Simulation summary

Calculations on defect complex V_O + 2 H near the heterointerface of an amorphous Al2O3 film on amorphous SiO2 (z = 1.2 Å into amorphous Al2O3, with z = 0 at interface 1) with HISS (remark: one site in one model; shallow levels aren't counted; the passivant doesn't stay bonded at the defect; a nearby site is lower; a lower state of another sort isn't counted; includes a wider rearrangement of the stack) yield an equilibrium charge state for E_F = E_VBM of a-Al2O3 of 4 e and a thermodynamically stable charge state for E_F at the a-Al2O3 CBM of 0.00 e.
With HSE06 (relaxed in HSE06), we obtain for N on O's site in amorphous In-Ga-Zn oxide (In:Ga:Zn = 3:1:1) (at an O site originally bonded to Ga at 1.86 Å, Zn at 2.06 Å, In at 2.34 Å, In at 2.48 Å, Fermi level at the conduction band minimum, against ½N2 and ½O2) (remark: a learned potential made the glass; not checked against measurements, and a related check on crystals missed; one site in one model) a formation energy at charge +1 of 4.71 eV, a formation energy at charge 0 of 4.64 eV and a formation energy at charge -1 of 4.05 eV.
With LAK on r²SCAN geometries, we obtain for an In atom (bonded to 6 O at 2.08 to 2.32 Å) in InGaZnO4 in a low-density amorphous state at 4.75 g/cm³ (non-defective cell, melt-quench realization 8) (remark: such values missed their lab check, which had only other elements; a learned potential made the glass) a ¹¹⁵In nuclear quadrupole coupling constant (C_Q) of 172 MHz.
Calculations on the gas-phase dissociative ionization e⁻ + SiCpH3 → SiCpH2⁺ + H + 2 e⁻ with ωB97M-V//ωB97X-D3(BJ) (remark: not checked against measurements) yield a thermodynamic threshold energy at 0 K of 9.92 eV.
With r²SCAN on r²SCAN+rVV10 geometries, we obtain for a Cl atom (bonded to Ti of the surface) of the adsorbed product of the step MoO2Cl2 → MoO2Cl* + Cl* on clean (101) face of TiO2 in the anatase structure (surface concentration Γ = 0.86 nm⁻²) (remark: the product may have lower forms) a Cl Bader charge (ground state) of -0.54 e, a QTAIM charge of Cl in the presence of the core hole, including the hole's charge of 0.09 e and an extra electrons in the adsorbate's Bader volumes with the core hole relative to the ground state (overestimate of charge transfer) of 0.30.
With transition-state theory on optB88-vdW//r²SCAN+rVV10, we obtain for the reaction HfCp(OMe)3 → Hf(C5H5)(OMe)2* + OMe* (HfCp(OMe)3 = (cyclopentadienyl)trimethoxohafnium) on bare TiN(100) (1.16 nm² cell, gas at 10 Pa) (remark: r2SCAN+rVV10 missed its lab check on sticking probabilities; crowded by its periodic images) a k_B T² d ln k/dT for the reaction from the adsorbed state at 250 °C of 1.33 eV, a log10 of the first-order rate constant for reaction of the adsorbed species, in s⁻¹, at 250 °C of 0.6, a log10 of the reverse rate constant in s⁻¹ at 250 °C of 5.9 and a log10 of the forward rate per site in s⁻¹ at 250 °C, ignoring the reverse reaction of 0.6.
Calculations on a Zn_Si center in β-N4Si3 (charge 0, spin 1, about Cs symmetry, nucleus: N with 2 Si at 1.74 to 1.75 Å and 1 Zn at 1.95 Å, with the most spin) with r²SCAN on HSE06 geometries yield a C_Q(¹⁴N) of 3.88 MHz and a Voronoi spin population of the atom of 0.679 electrons.
With HISS, we obtain for Cl_O in amorphous In-Ga-Zn-O (In:Ga:Zn = 1:2:1) (remark: a learned potential made the glass; not checked against measurements; some of its traps are shallow in r2SCAN, and may ionise in a larger cell) a transition energy E(+1/-1), standard deviation over sites of 0.39 eV.
With detailed balance with unit sticking on RPBE//rev-vdW-DF2, we obtain for Si/Ti-terminated Ti5Si3(0001) with adsorbed SiF4 (remark: the same calculation in rev-vdW-DF2 missed its lab check on binding energies; the program warned about an electronic state) a log10 of the desorption rate constant in s⁻¹ at 200 °C of 11.0, a log10 of the desorption rate constant in s⁻¹ at 300 °C of 11.9 and a log10 of the desorption rate constant in s⁻¹ at 400 °C of 12.5.
Calculations on an O atom (bonded to 4 In at 2.08 to 2.55 Å) in a-In-Ga-O (cation ratio In:Ga = 2:1) (non-defective cell, melt-quench realization 1) with HSE06 on r²SCAN geometries (remark: such values missed their lab check; a learned potential made the glass) yield a C_Q (e²qQ/h) of ¹⁷O of -1.63 MHz.
With PBEsol on HSE06 geometries, we obtain for B on Si's site next to P on Si's site in α-quartz SiO2 (space group P3221) (charge +1, spin 1/2, about C1 symmetry, nucleus: P with 4 O at 1.51 to 1.54 Å, part of the defect, 3.87 Å from the atom with the most spin) a Voronoi spin population of the atom of 0.000 electrons.
With PBEsol, we obtain for an α-In2Se3-type monolayer of In2Se3 in its polar form (the polar form is taken with its fourfold metal below and sixfold above, doped by two symmetric gates, carriers at 300 K, atoms held fixed, steps are vacuum above minus below, each extrapolated to the plane midway between the outermost atoms) (remark: not checked against measurements) a Δφ (10×10¹³ holes/cm²) of -952.0 mV, a Δφ (3×10¹³ holes/cm²) of -1149.1 mV, a Δφ (1×10¹³ holes/cm²) of -1204.2 mV, a step in electrostatic potential with no mobile charge carriers of -1231.4 mV, an out-of-plane potential step at electron sheet concentration n_s = 1×10¹³ cm⁻² of -1200.0 mV and an out-of-plane potential step at electron sheet concentration n_s = 3×10¹³ cm⁻² of -1136.5 mV.
Calculations on solid Al(NMe3)2Cl2H (molecular crystal, space group Pnma, 4 formula units per primitive cell) with r²SCAN+rVV10//rev-vdW-DF2 (remark: the same calculation in rev-vdW-DF2 missed its lab check on differences between like compounds) yield a static sublimation energy without vibrational contributions of 101.1 kJ/mol and a sublimation enthalpy at 298 K, estimated as the static lattice energy magnitude minus 2RT of 96.2 kJ/mol.
Calculations on an O atom (in C8H8O2Ru; bonded to C, and to 2 Mo of the surface) of reacted tricarbonyl(1,3-cyclohexadiene)ruthenium (split into C8H8O2Ru (on Mo and O) and CO (on Mo)) on O-covered Mo(110) (0.50 ML, threefold sites, 2×1) (surface concentration Γ = 0.89 nm⁻²) with PBEsol ΔSCF on r²SCAN+rVV10 geometries (remark: not checked against measurements; other products may be lower) yield a core-level O 1s binding-energy shift (relative to O bonded to C in gaseous Ru(chd)(CO)3, after adding the adsorbate-free surface's work function) of -2.20 eV.
With r²SCAN+rVV10, we obtain for the reaction O-H* + Si2H6 → O-SiH3* + SiH4 on amorphous Si2N2O with 1.7 NH2, 3.4 OH and 3.4 NH per nm² (1.18 nm² cell) (remark: this method missed its lab check on barriers; its edge-sharing tetrahedra may be unusually reactive; one patch of a glass that a learned potential made; the slab has a lower form) a barrier height measured from the adsorbed state of 1.67 eV and a transition-state energy relative to the separated reactants of 1.20 eV.
With a collision-limit estimate on PBE0-D3(BJ), we obtain for the gas-phase reaction Hf(NMe2)2(OiPr)2 → Hf(NMe2)(OiPr)2 + NMe2 (remark: not checked against measurements) an upper bound on log10(k∞/s⁻¹) at 200 °C of -20.5, an upper bound on log10(k∞/s⁻¹) at 300 °C of -13.5 and an upper bound on log10(k∞/s⁻¹) at 400 °C of -8.6.
With HSE06 (partly with r²SCAN force constants) + T-matrix and Boltzmann transport, we obtain for a Zr_C center in zinc-blende CSi (uncharged, Zr shifted off its lattice site, akin to an interstitial next to a vacancy, 1E20 defects per cm³) (remark: the same calculation in r2SCAN missed its lab check; may not be converged in the phonon mesh; from a small supercell, whose images affect the defect strongly) a phonon thermal conductivity at room temperature with the defect's mass mismatch but unchanged force constants of 221 W m⁻¹ K⁻¹ and a lattice thermal conductivity κ_L at room temperature including only the force-constant perturbation of the defect of 198 W m⁻¹ K⁻¹.
Calculations on the breaking of the Si-C bond by H2O attack on Si(CH3)3-CH3 (a molecular model of low-k organosilicate) in aqueous media (3 further explicit waters, in pure water, dissociative path) with ωB97M-V/SMD//B3LYP-D4 (remark: this method missed its lab check) yield a complexation free energy at 25 °C (reactant complex minus separated reactants) of 21.8 kJ/mol, a Gibbs energy of the first transition state relative to the separated reactants (Si-C breaks and H transfer, 25 °C) of 216.9 kJ/mol, a Gibbs free energy of the intermediate (bond cleaved, nothing in its place) relative to the separated reactants at 25 °C of 207.6 kJ/mol and a free energy of the product complex with respect to the isolated reactants at 25 °C of -75.3 kJ/mol.
Calculations on CHNCHO adsorbed on Cu(111) with optB88-vdW//rev-vdW-DF2 (remark: the same calculation in rev-vdW-DF2 missed its lab check) yield a formation energy w.r.t. CH4(g) + NH3(g) + H2O(g) + H2(g) of 4.24 eV.
Calculations on Pca2_1 ZrO2:(La,Ga) with 3.12% La and 3.12% Ga on the cation sublattice and 1.56% charge-compensating V_O on the O sublattice (stress-free, single Zr30LaGaO63 special quasirandom structure, collective polarization reversal through the Pbcm intermediate with oxygen crossing the cation planes) with r²SCAN (remark: not checked against measurements) yield a polarization switching barrier of 130.7 meV per formula unit, an E_reversed − E_initial (dopants fixed in place) of -2.7 meV per formula unit and a P_sp (half the switching charge along c) of 67.8 μC/cm².
With PBE0-D3(BJ)//ωB97X-D3(BJ), we obtain for WCl5(AsH3)(g) dissociating to WCl5(g) and AsH3(g) (remark: not checked against measurements) a D_0 of 0.56 eV.
With HSE06-D3(BJ)//r²SCAN+rVV10, we obtain for the reaction [CH3O3S]* + MoCl5 → Cl* + [CH3O3S]MoCl4 at a full inhibitor layer of methanesulfonic acid (bound by MeSO3H + OH* → CH3SO3* + H2O; 3.6 per nm²), less one molecule per cell, on amorphous Al2O3 surface bearing 7.2 OH groups per nm² (surface cell area 1.11 nm²) (remark: not checked against measurements; from a constrained structure, not a true saddle; one patch of a glass that a learned potential made; the slab has a lower form) a transition-state energy relative to the separated reactants of -0.22 eV and a barrier height measured from the adsorbed state of 0.92 eV.
With PBEsol ΔSCF on r²SCAN+rVV10 geometries, we obtain for a C atom (in C4H10AlO; bonded to 3 H and Al) of reacted AlMe2(OiPr) (split into C4H10AlO (on Ru) and CH3 (on Ru)) on bare (0001)-oriented ruthenium surface (surface concentration Γ = 0.99 nm⁻²) (remark: its lab check passed, but had no case like this; other products may be lower) a C 1s core-level binding energy relative to E_F (calibrated against one experimental peak) of 283.40 eV.
With r²SCAN, we obtain for a Ga atom (neighbours O at 1.79, 1.85, 1.85 and 1.87 Å; nearest metal In at 3.07 Å) in In-Ga-Zn oxide (amorphous, 10:1:1 metal atomic ratio) (non-defective cell, melt-quench realization 2) (remark: not checked against measurements; a learned potential made the glass) a Ga 1s XPS binding energy shift (initial-state approximation) referenced to the mean of all Ga sites in the defect-free film of -0.12 eV.